DFT results

tetragonal Cu2BiAgF8 (I422, No. 97); r2SCAN meta-GGA; conduction-band effective mass 16.00 m₀
tetragonal InCo4La2Ge3 (P-4m2, No. 115); r2SCAN meta-GGA; density of states at the Fermi level 0.55 per eV per atom
monoclinic Ti2CuBa2F14 (C2/c, No. 15); HSE06 hybrid DFT; maximum absolute site-projected moment within Cu spheres 0.80 Bohr magnetons
monoclinic V2LaRb3O8 (P21/m, No. 11); r²SCAN + spin-orbit coupling; VB spin splitting 0.00 meV; valence-band spin-splitting coefficient α 0.00 eV Å; conduction-band spin splitting 0.00 meV; conduction-band spin-splitting coefficient α 0.00 eV Å
cubic RuCoCrSi (F-43m, No. 216); r2SCAN meta-GGA; average atomic basin volume of chromium from Bader analysis 9.2 Å3; average atomic basin volume of cobalt from Bader analysis 11.1 Å3; average atomic basin volume of ruthenium from Bader analysis 16.1 Å3; average atomic basin volume of silicon from Bader analysis 11.4 Å3
tetragonal Y2La2CSb2 (I4/mmm, No. 139); r²SCAN+rVV10; Drude plasma energy ħΩ_p 2.75 eV; r.m.s. Fermi speed 3.09 ×10⁵ m/s; bulk resistivity × electron mean free path 22.3 ×10⁻¹⁶ Ω m²; minimum plasma energy ħω_p 2.47 eV; ħω_p (max) 2.88 eV; electrical resistivity times electron mean free path (ρ·λ) for transport along the best axis 20.5 ×10⁻¹⁶ Ω m²
chalcopyrite CuAlS2 (I-42d); r2SCAN meta-GGA; hydrostatic bulk modulus 88.3 GPa; vs measured: bulk modulus = 94 GPa (chalcopyrite)
tetragonal AuAgMn (I4mm, No. 107); r2SCAN meta-GGA; total magnetic moment per atom 1.41 μB/atom
monoclinic La3SrP4 (P2/c, No. 13); r²SCAN+rVV10; La 5d orbital occupancy per atom 2.0; La 4f orbital occupancy per atom 0.2; mean energy of the filled lanthanum 4f states measured from the Fermi level -0.69 eV; P 3p orbital occupancy per atom 4.1; mean energy of the filled phosphorus 3p states measured from the Fermi level -1.02 eV
La4Cu (I4/m); r2SCAN meta-GGA; calculated electronic band gap 0.00 eV
trigonal Mn2SCl2 (P-3m1, No. 164); r²SCAN+rVV10; hole eff. mass (ab plane) 1.2 m₀; hole effective mass along the c axis 31 m₀
Ce2ICl5 (Pm); r²SCAN+U; cell volume per atom 28.5 Å³ per atom
orthorhombic ordered Ta1.5Nb1.5Ir (Pmm2, No. 25); r2SCAN meta-GGA; Drude plasma energy ħΩ_p 3.97 eV; r.m.s. Fermi speed 5.07 ×10⁵ m/s; bulk resistivity × electron mean free path 16.5 ×10⁻¹⁶ Ω m²; minimum plasma energy ħω_p 3.93 eV; ħω_p (max) 4.00 eV; electrical resistivity times electron mean free path (ρ·λ) for transport along the best axis 16.1 ×10⁻¹⁶ Ω m²
monoclinic Pb3K2F8 (C2/m, No. 12); r2SCAN meta-GGA; hole effective mass along the c axis 2.8 m₀; hole eff. mass (b direction) 15 m₀
rhombohedral niobium ditelluride (R3m, No. 160); r²SCAN+rVV10; B_0 34 GPa
orthorhombic Rh4Sr3Ge4 (Immm, No. 71); r2SCAN meta-GGA; optical reflectivity R at 450 nm 49 %; optical reflectivity R at 550 nm 56 %; optical reflectivity R at 633 nm 56 %; optical reflectivity R at 650 nm 56 %